Calculated properties

Within transition-state theory on optB88-vdW//r2SCAN+rVV10, the reaction O-H* + TiI4 → O-TiI3* + HI at a full inhibitor layer of (dimethylamino)trimethylsilane (bound by SiMe3(NMe2) + H* → SiC3H9* + C2H7N; 2.8 per nm²), less one molecule per cell, on amorphous SiO2 with 4.1 OH per nm² (1.45 nm² cell, gas at 10 Pa) (remark: not checked against measurements; one patch of a glass that a learned potential made; the slab has a lower form; with estimated vibrations) is found to have an Arrhenius activation energy for reaction from the adsorbed state (400 °C) of 0.77 eV, a base-10 logarithm of the unimolecular rate constant from the adsorbed state in s⁻¹ at 400 °C of 7.1, a log10 of the rate constant of the reverse reaction in s⁻¹ at 400 °C of 9.7 and a log10 of the reactive sticking probability at 400 °C of -5.6.
The reaction C8H10N* + H2O → PhNMe2 + OH* at a full inhibitor layer of N,N-dimethylaniline (bound by PhNMe2 → C8H10N* + ½ H2; 1.9 per nm²) on bare ruthenium(0001) (1.57 nm² slab cell, gas phase at 10 Pa) was studied in transition-state theory on rev-vdW-DF2//r2SCAN+rVV10 (remark: r2SCAN+rVV10 missed its lab check on layers' densities and losses; a higher saddle may lie on the way), where its Arrhenius activation energy for reaction from the adsorbed state (250 °C) equals 0.95 eV, its base-10 logarithm of the unimolecular rate constant from the adsorbed state in s⁻¹ at 250 °C equals 1.2, its log10 of the rate constant of the reverse reaction in s⁻¹ at 250 °C equals 3.0 and its log10 of the reactive sticking probability at 250 °C equals -10.5.
Within transition-state theory on HSE06-D3(BJ)//r2SCAN+rVV10, the reaction [C4H9S]* + MoCl5 → Cl* + [C4H9S]MoCl4 at a full inhibitor layer of butanethiol (bound by BuSH + F* → C4H9S* + HF; 4.2 per nm²), less one molecule per cell, on non-crystalline HfO2 with an areal fluorine density of 6.7 atoms nm⁻² (1.19 nm² slab cell, gas phase at 10 Pa) (remark: not checked against measurements; from a constrained structure, not a true saddle; one patch of a glass that a learned potential made; the slab has a lower form; the top may be a constrained point on the way into the layer; with estimated vibrations) is found to have an Arrhenius activation energy for reaction from the adsorbed state (400 °C) of 0.65 eV, a base-10 logarithm of the unimolecular rate constant from the adsorbed state in s⁻¹ at 400 °C of 8.3, a log10 of the rate constant of the reverse reaction in s⁻¹ at 400 °C of 6.6 and a log10 of the reactive sticking probability at 400 °C of -1.9.
The reaction MoCl5 → MoCl4* + Cl* at a full inhibitor layer of phenol (bound by phenol → C6H5O* + ½ H2; 5.6 per nm²) on bare TiN(100) slab (1.78 nm² slab cell, gas phase at 10 Pa) was studied in transition-state theory on optB88-vdW//r2SCAN+rVV10 (remark: not checked against measurements; from a constrained structure, not a true saddle; its electronic state is in doubt; the adsorbed precursor is ionized, so this holds only at about one per cell; the top may be a constrained point on the way into the layer; with estimated vibrations), where its Arrhenius activation energy for reaction from the adsorbed state (400 °C) equals 5.24 eV and its base-10 logarithm of the unimolecular rate constant from the adsorbed state in s⁻¹ at 400 °C equals -28.5.
Within transition-state theory on HSE06-D3(BJ)//r2SCAN+rVV10, the reaction O-H* + Hf(OtBu)4 → O-Hf(OtBu)3* + tBuOH (Hf(OtBu)4 = tetrakis(tert-butoxo)hafnium) on amorphous Si2N2O functionalized with NH2 at 1.7/nm², OH at 3.4/nm² and NH at 3.4/nm² (1.18 nm² slab cell, gas phase at 10 Pa) (remark: r2SCAN+rVV10 missed its lab check on sticking probabilities; a lower, reacted state exists; crowded by its periodic images; its edge-sharing tetrahedra may be unusually reactive; one patch of a glass that a learned potential made; the slab has a lower form) is found to have an Arrhenius activation energy for reaction from the adsorbed state (250 °C) of 0.26 eV, a base-10 logarithm of the unimolecular rate constant from the adsorbed state in s⁻¹ at 250 °C of 10.1, a log10 of the rate constant of the reverse reaction in s⁻¹ at 250 °C of 11.6 and a log10 of the reactive sticking probability at 250 °C of -0.7.
Within transition-state theory on optB88-vdW//r2SCAN+rVV10, the reaction Ru(PhEt)(Et-chd) → Ru(PhEt)* + Et-chd (Ru(PhEt)(Et-chd) = (1-ethyl-1,4-cyclohexadiene)(ethylbenzene)ruthenium) on amorphous WO3 with 4.1 OH per nm² (a model of tungsten's native oxide) (1.46 nm² cell, gas at 10 Pa) (remark: r2SCAN+rVV10 missed its lab check on sticking probabilities; a lower path may exist; an electron probably moves on adsorption; an upper limit; crowded by its periodic images; from a constrained structure, not a true saddle; one patch of a glass that a learned potential made; the adsorbed molecule is an ion; with estimated vibrations) is found to have an Arrhenius activation energy for reaction from the adsorbed state (250 °C) of 0.97 eV and a base-10 logarithm of the unimolecular rate constant from the adsorbed state in s⁻¹ at 250 °C of 3.0.
The reaction Ge-H* + RuO4 → Ge-(RuO4·H)* on H/Ge(100)-(2×1) at one H per dimer atom (1.28 nm² slab cell, gas phase at 10 Pa) was studied in transition-state theory on optB88-vdW//r2SCAN+rVV10 (remark: r2SCAN+rVV10 missed its lab check on sticking probabilities; a lower path may exist; an electron probably moves on adsorption; the path was followed in a higher electronic state), where its Arrhenius activation energy for reaction from the adsorbed state (250 °C) equals 0.13 eV and its base-10 logarithm of the unimolecular rate constant from the adsorbed state in s⁻¹ at 250 °C equals 11.3.
The reaction N-H* + Hf(NMe2)4 → N-Hf(NMe2)3* + HNMe2 (Hf(NMe2)4 = tetrakis(dimethylamido)hafnium) at a full inhibitor layer of pinacolborane (bound by HBpin + H* → BC6H12O2* + H2; 1.7 per nm²), less one molecule per cell, on a-Si3N4 with an areal density of 4.3 per nm² for NH2 and 4.3 per nm² for NH (1.16 nm² slab cell, gas phase at 10 Pa) was studied in transition-state theory on optB88-vdW//r2SCAN+rVV10 (remark: not checked against measurements; crowded by its periodic images; its edge-sharing tetrahedra may be unusually reactive; one patch of a glass that a learned potential made; the slab has a lower form; with estimated vibrations), where its Arrhenius activation energy for reaction from the adsorbed state (250 °C) equals 0.22 eV and its base-10 logarithm of the unimolecular rate constant from the adsorbed state in s⁻¹ at 250 °C equals 10.9.
Within transition-state theory on optB88-vdW//r2SCAN+rVV10, the reaction HfCl4 → HfCl3* + Cl* at a full inhibitor layer of thiophene (bound by thiophene → C4H3S* + ½ H2; 4.7 per nm²), less one molecule per cell, on bare copper(111) (1.48 nm² slab cell, gas phase at 10 Pa) (remark: not checked against measurements; an unconfirmed saddle; the inhibitors move aside, over an unknown barrier; with estimated vibrations) is found to have an Arrhenius activation energy for reaction from the adsorbed state (250 °C) of 0.14 eV, a base-10 logarithm of the unimolecular rate constant from the adsorbed state in s⁻¹ at 250 °C of 11.8, a log10 of the rate constant of the reverse reaction in s⁻¹ at 250 °C of 12.0 and a log10 of the gross forward rate per site in s⁻¹ at 250 °C, not corrected for the reverse reaction of 2.5.
Within transition-state theory on rev-vdW-DF2//r2SCAN+rVV10, the reaction O-H* + InCp → O-In* + CpH (InCp = (cyclopentadienyl)indium) at a full inhibitor layer of aniline (bound by aniline + OH* → C6H6N* + H2O; 4.5 per nm²), less one molecule per cell, on amorphous Al2O3 surface bearing 7.2 OH groups per nm² (1.11 nm² slab cell, gas phase at 10 Pa) (remark: not checked against measurements; one patch of a glass that a learned potential made; the slab has a lower form; with estimated vibrations) is found to have an Arrhenius activation energy for reaction from the adsorbed state (250 °C) of 0.87 eV, a base-10 logarithm of the unimolecular rate constant from the adsorbed state in s⁻¹ at 250 °C of 3.9, a log10 of the rate constant of the reverse reaction in s⁻¹ at 250 °C of 0.7 and a log10 of the reactive sticking probability at 250 °C of -9.5.
Within transition-state theory on r2SCAN+rVV10, the reaction Ru(C6H6)(chd) → C12H13Ru* + H* (by C-H scission, on the surface's metal atoms; Ru(C6H6)(chd) = (benzene)(1,3-cyclohexadiene)ruthenium) on pristine cubic TaN(100), distorted (1.54 nm² slab cell, gas phase at 10 Pa) (remark: this method missed its lab check on sticking probabilities; a higher saddle may lie on the way; a lower path may exist; a structure isn't fully relaxed; crowded by its periodic images; the adsorbed molecule has a nearly broken bond; the ideal slab's distortion is peculiar to this cell) is found to have an Arrhenius activation energy for reaction from the adsorbed state (250 °C) of 1.79 eV, a log10 A (s⁻¹), reaction from the adsorbed state, 250 °C of 15.1 and a base-10 logarithm of the unimolecular rate constant from the adsorbed state in s⁻¹ at 250 °C of -2.1.
Within transition-state theory on rev-vdW-DF2//r2SCAN+rVV10, the reaction O-H* + SiMe2(NMe2)2 → O-SiMe2(NMe2)* + HNMe2 (SiMe2(NMe2)2 = bis(dimethylamino)dimethylsilane) on wurtzite CoO(0001) with 5.7 bridging OH per nm² (a model of cobalt's native oxide) (1.40 nm² cell, gas at 10 Pa) (remark: this method missed its lab check on sticking probabilities; a lower path may exist; includes a rearrangement of the surface; this method nearly closes the oxide's gap; with estimated vibrations) is found to have an Arrhenius activation energy for reaction from the adsorbed state (250 °C) of 0.78 eV and a base-10 logarithm of the unimolecular rate constant from the adsorbed state in s⁻¹ at 250 °C of 7.4.
Within transition-state theory on HSE06-D3(BJ)//r2SCAN+rVV10, the reaction O-[C3H9Si]* + MoO2Cl2 → O-MoOCl2(O[C3H9Si])* at a full inhibitor layer of (dimethylamino)trimethylsilane (bound by SiMe3(NMe2) + H* → SiC3H9* + C2H7N; 2.8 per nm²) on (0001) facet of wurtzite-type ZnO bearing 5.6 bridging hydroxyl (OH) groups per square nanometer (1.44 nm² slab cell, gas phase at 10 Pa) (remark: not checked against measurements; from a constrained structure, not a true saddle; other bonds change too; the polar slab has an unscreened field; the top may be a constrained point on the way into the layer; with estimated vibrations) is found to have an Arrhenius activation energy for reaction from the adsorbed state (400 °C) of 1.00 eV, a base-10 logarithm of the unimolecular rate constant from the adsorbed state in s⁻¹ at 400 °C of 3.7, a log10 of the rate constant of the reverse reaction in s⁻¹ at 400 °C of -3.9 and a log10 of the reactive sticking probability at 400 °C of -11.1.
The reaction Mo(C6H6)* + H2 → Mo(H2)* + C6H6 (with the co-reactant's H-H bond parted) on AlN(0001), with NH2 on three in four of the top Al atoms and NH3 on the rest, carrying the product of Mo(C6H6)2 → Mo(C6H6)* + C6H6 (1.00 nm² slab cell, gas phase at 10 Pa) was studied in transition-state theory on optB88-vdW//r2SCAN+rVV10 (remark: not checked against measurements; a lower path may exist; from a constrained structure, not a true saddle; its electronic state is in doubt; the polar slab has an unscreened field; the precursor's own reaction is doubtful; with estimated vibrations), where its Arrhenius activation energy for reaction from the adsorbed state (250 °C) equals 1.49 eV, its base-10 logarithm of the unimolecular rate constant from the adsorbed state in s⁻¹ at 250 °C equals -4.4 and its log10 of the reactive sticking probability at 250 °C equals -16.2.
Within transition-state theory on r2SCAN+rVV10, the reaction [C4H9S]* + Hf(NMe2)4 → NMe2* + [C4H9S]Hf(NMe2)3 (Hf(NMe2)4 = tetrakis(dimethylamido)hafnium) at a full inhibitor layer of butanethiol (bound by BuSH + NH2* → C4H9S* + NH3; 3.4 per nm²) on NH2- and H-passivated Si(100)-(2×1) with one of each on every dimer and the NH2 groups lined up on a single side of the row (1.18 nm² slab cell, gas phase at 10 Pa) (remark: not checked against measurements; with estimated vibrations) is found to have an Arrhenius activation energy for reaction from the adsorbed state (250 °C) of 2.19 eV, a log10 A (s⁻¹), reaction from the adsorbed state, 250 °C of 9.9, a base-10 logarithm of the unimolecular rate constant from the adsorbed state in s⁻¹ at 250 °C of -11.2, a log10 of the rate constant of the reverse reaction in s⁻¹ at 250 °C of -10.8 and a log10 of the reactive sticking probability at 250 °C of -25.0.
The reaction Ru(cymene)(chd) → C16H21Ru* + H* (by C-H scission; Ru(cymene)(chd) = (1,3-cyclohexadiene)(p-cymene)ruthenium) on bare Pt(111) (1.07 nm² cell, gas at 10 Pa) was studied in transition-state theory on r2SCAN+rVV10 (remark: this method missed its lab check on sticking probabilities; a higher saddle may lie on the way; crowded by its periodic images; its electronic state is in doubt; the adsorbed molecule has a nearly broken bond), where its Arrhenius activation energy for reaction from the adsorbed state (250 °C) equals 0.91 eV, its log10 A (s⁻¹), reaction from the adsorbed state, 250 °C equals 12.6 and its base-10 logarithm of the unimolecular rate constant from the adsorbed state in s⁻¹ at 250 °C equals 3.9.
The reaction MoOF4 → MoF4* + O* at a full inhibitor layer of butanethiol (bound by BuSH → C4H9S* + ½ H2; 6.1 per nm²), less one molecule per cell, on bare W(110) (1.48 nm² cell, gas at 10 Pa) was studied in transition-state theory on r2SCAN+rVV10 (remark: not checked against measurements; from a constrained structure, not a true saddle; the adsorbed precursor is ionized, so this holds only at about one per cell; the rate leaves out the wait in a deeper state, so may be far too fast; the reference layer relaxed to a lower form; the top may be a constrained point on the way into the layer; with estimated vibrations), where its Arrhenius activation energy for reaction from the adsorbed state (400 °C) equals 0.25 eV, its log10 A (s⁻¹), reaction from the adsorbed state, 400 °C equals 12.2 and its base-10 logarithm of the unimolecular rate constant from the adsorbed state in s⁻¹ at 400 °C equals 10.3.
Within transition-state theory on rev-vdW-DF2//r2SCAN+rVV10, the reaction MoO2Cl2 → MoOCl2* + O* at a full inhibitor layer of aniline (bound by aniline → C6H6N* + H*; 2.7 per nm²), less one molecule per cell, on adsorbate-free (010) face of NiSi (Miller indices referred to the Pnma cell with b shortest) (1.13 nm² slab cell, gas phase at 10 Pa) (remark: not checked against measurements; the slab has a lower form; with estimated vibrations) is found to have an Arrhenius activation energy for reaction from the adsorbed state (400 °C) of 0.66 eV, a base-10 logarithm of the unimolecular rate constant from the adsorbed state in s⁻¹ at 400 °C of 8.3, a log10 of the rate constant of the reverse reaction in s⁻¹ at 400 °C of 11.9 and a log10 of the gross forward rate per site in s⁻¹ at 400 °C, not corrected for the reverse reaction of 4.2.
Within transition-state theory on r2SCAN+rVV10, the reaction MoF6 → MoF5* + F* on bare Ir(111) (1.02 nm² cell, gas at 10 Pa) (remark: this method missed its lab check on sticking probabilities; a higher saddle may lie on the way; the adsorbed molecule has a nearly broken bond; the saddle may be that of another motion) is found to have an Arrhenius activation energy for reaction from the adsorbed state (250 °C) of 0.20 eV, a log10 A (s⁻¹), reaction from the adsorbed state, 250 °C of 12.8, a base-10 logarithm of the unimolecular rate constant from the adsorbed state in s⁻¹ at 250 °C of 10.8 and a log10 of the gross forward rate per site in s⁻¹ at 250 °C, not corrected for the reverse reaction of 4.2.
Within transition-state theory on rev-vdW-DF2//r2SCAN+rVV10, the reaction CH3O3S* + H2 → MeSO3H + H* at a full inhibitor layer of methanesulfonic acid (bound by MeSO3H → CH3SO3* + ½ H2; 5.9 per nm²) on bare molybdenum(110) (1.54 nm² slab cell, gas phase at 10 Pa) (remark: r2SCAN+rVV10 missed its lab check on layers' densities and losses; a higher saddle may lie on the way; an unconfirmed saddle; with estimated vibrations) is found to have an Arrhenius activation energy for reaction from the adsorbed state (250 °C) of 1.06 eV, a base-10 logarithm of the unimolecular rate constant from the adsorbed state in s⁻¹ at 250 °C of 4.2, a log10 of the rate constant of the reverse reaction in s⁻¹ at 250 °C of 8.0 and a log10 of the reactive sticking probability at 250 °C of -10.4.